PrVOSe2 in C2/m by PBEsol → net magnetic moment μ 0.8 μB per atom
Li3CeSb2 (lithium cerium antimonide) in P-3m1 by r²SCAN → net magnetic moment μ 0.2 μB per atom
V2GaCl6 (vanadium gallium chloride) in C2/m by N12 → net magnetic moment μ 0.6 μB per atom
Hf3Cr2C2N3 in R3m by r²SCAN → net magnetic moment μ 0.4 μB per atom
Fe7Ge (iron germanide) in I4/mmm by PBEsol+SOC → net magnetic moment μ 2.0 μB per atom
Ti5Co4Al intermetallic in P4/mmm, -1% (110) biaxial strain by PBEsol (remark: doubtful) → net magnetic moment μ 0.2 μB per atom
LaNiO6Br in P312 by BLYP (remark: not the ground state) → net magnetic moment μ 0.0 μB per atom
CaCoNiGe2 (calcium cobalt nickel germanide) in I-4m2 by r²SCAN → net magnetic moment μ 0.2 μB per atom
NiTa2O6 in Cmmm by r²SCAN (remark: not the ground state) → net magnetic moment μ 0.2 μB per atom
MgCr5S8 (magnesium chromium sulfide) in F-43m by PBEsol → net magnetic moment μ 1.1 μB per atom
Fe2Pt7 intermetallic in P-31m, ε = +1.5% along [0001], all other strain components zero by PBEsol → net magnetic moment μ 0.9 μB per atom
CrTi2SiC4 in P3m1, in the WTi2SiC4 lattice by MS1 → net magnetic moment μ 0.2 μB per atom
Mn6Ga2Al intermetallic in C2/m by PBEsol (remark: doubtful) → net magnetic moment μ 0.2 μB per atom
RuInO4 in P21/c by SOGGA → net magnetic moment μ 0.2 μB per atom
HfTaRu2O8 (hafnium tantalum ruthenium oxide) in C2/m by MGGAC → net magnetic moment μ 0.2 μB per atom
VZnGa intermetallic in P6_3/mmc by LDA → net magnetic moment μ 0.3 μB per atom
FeAs3O7 in C2221 by PBEsol (remark: not the ground state) → net magnetic moment μ 0.2 μB per atom
MoCo3 in P-6m2 by OFR2 → net magnetic moment μ 1.0 μB per atom
Rh4NiCu intermetallic in P3m1, -2.4% strain applied along the [0001] axis by PBEsol → net magnetic moment μ 0.2 μB per atom
Ta2ReS4Se2 in P3m1 by v2-sregTM → net magnetic moment μ 0.1 μB per atom
MnFePtCo intermetallic in Imm2, -3.6% strain applied along the [100] axis by r²SCAN → net magnetic moment μ 0.0 μB per atom
Cu2MnSiS3Se in Cm, on the lattice of Cu2CdSiS3Se by PBEsol → net magnetic moment μ 0.6 μB per atom
Hf2FeIr3 intermetallic in Cmmm by AM05 → net magnetic moment μ 0.4 μB per atom
FePd2Co5 intermetallic in I4/mmm, at p = 1.5 GPa by PBEsol → net magnetic moment μ 1.4 μB per atom